Computed values

Formula  Symmetry  System  Theory  Remark  Result  lab value
Au2 Mn1 Sn6  Immm  (110) slab, t_film = 11.1 Å  GGA-PBEsol  -  E_surf 0.6 J m⁻²  -
Rh2 Sc1 Si1  I4/mmm  neutral V(Sc) center, 32-atom supercell, referenced to the pure elements  GGA-PBEsol  -  energy of formation 2.9 eV  -
Bi2 O4 Sr1  R3̄m  Pb(Bi) center, 1 in every 8 substituted  vdW-DF  -  total magnetization of the cell 0.997 Bohr magnetons; largest local spin magnetic moment μ_spin 0.219 Bohr magnetons  -
C5 Cr1 Mo2 W2  Amm2  B(C) center (site 4 of 5), 1 in every 25 substituted  HSE03  -  DOS within ~0.4 eV of EF 0.193 states/eV per atom  -
Ag3 Au3 Ga2 In1 Y3  Imm2  -  r²SCAN  -  ΔHf -0.6 eV/atom  -
Co2 Fe1 Ni1 Se6  R3  Pt(Co) center (site 2 of 2), 1 in every 6 substituted  r2SCAN-L  doubtful: it includes the strain energy of another functional's geometry  substitutional energy 0.2 eV  -
Ag2 Fe1 Sc3  Cmmm  -  GGA-PBEsol  -  DOS within ~0.4 eV of EF 0.776 states/eV per atom  -
beta-Nb2C  P-31m  -  HSE06  doubtful: it includes the strain energy of another functional's geometry  ΔHf -0.6 eV/atom  Nb2C (phase not stated): formation enthalpy -45.4 kcal/mol (298 K)
Fe1 Pd3  P6₃/mmc  -  r2SCAN-L  -  DOS within ~0.4 eV of EF 0.830 states/eV per atom; spin polarisation near the Fermi level -50.24 %; largest local spin magnetic moment μ_spin 3.311 Bohr magnetons  Fe1 Pd3 (AuCu3 type, Pm-3m): ordered moment 2.73 μB (for Fe, literature value, atomic order possibly incomplete)
As3 Ga3 In1 Sb1  P3m1  Al(Ga) center (next to 1 As and 3 Sb), 1 in every 12 substituted  HSE06  doubtful: it includes the strain energy of another functional's geometry  substitutional energy -0.1 eV  -
Au1 Ba2 P1  Fm3̄m  (110) slab, t_film = 8.3 Å  HSE06  -  calculated band gap 0.7 eV  -
Zr4AuAs  P4/mcc  -  HSE12s+SOC  -  calculated band gap 0.0 eV  -